Computed values

An O atom (neighbours Ga at 1.80 Å (which has 3 O), Ga at 1.96 Å (4 O), Zn at 2.13 Å (5 O); 2.98 Å from the defect) at an O vacancy holding one H (charge -1; as H on metal; the missing O was bonded to 2 In, 1 Ga and 1 Zn; nearest metals Zn at 1.9 Å, Ga at 2.0 Å, In at 2.6 Å, In at 2.8 Å and Ga at 3.2 Å) in a-InGaZnO₄ (low density, 5.53 g/cc) was studied in HSE06 ΔSCF on r2SCAN geometries (remark: not checked against measurements; a learned potential made the glass; metals trap two of the electrons, and in HSE06 such forms are almost never as stable as charge +1; without the cell's charged background, about 0.2 eV higher per unit of positive charge), where its core-level O 1s binding-energy shift (relative to its element's mean in the defect-free film) equals -0.36 eV.